Simulation summary

Zr3SnC4 (zirconium tin carbide) in #215 | HSE06 (remark: doubtful: it includes the strain energy of another functional's geometry) | alloy formation enthalpy from the F-43m parent compounds ZrC and SnC: 68.3 meV atom⁻¹